Calculated properties

| Compound | Space group | Theory | Result |
|---|---|---|---|
| rhombohedral Ta2AgLiO6 | R3, No. 146 | DFT (PBEsol) | volume 11.4 Å³/atom |
| cubic Zn3Au | Pm-3m, No. 221 | DFT (PBEsol) | lowest optical phonon at the zone centre (negative if imaginary) 79.91 cm⁻¹ |